Calculated properties

Formula	Space group	System	Method	Remark	Result	experiment
BaSr2Pb3O9	P4/mmm	-	DFT (PBEsol)	-	enthalpy of formation -1.73 eV per atom	-
tetragonal NaLiFe2As2	P4mm	-	DFT (PBE)	doubtful: it includes the strain energy of another functional's geometry	enthalpy of formation -0.25 eV per atom	-
monoclinic CuZr	Cm	under biaxial strain of +1.5% in the (001) plane	DFT (PBE)	-	a 6.624 Å; b-axis lattice constant 8.410 Å; c 5.239 Å; mass density 7.225 g cm⁻³; mean distance to the closest neighbouring atom 2.665 Å; smallest first-neighbour distance of zirconium 2.678 Å	unstrained CuZr (amorphous, metallic glass): density = 7.33 g/cm³
Mg2SSe	P3m1	-	vdW-DF-C09	-	cell volume per atom 25.0 Å³ per atom	-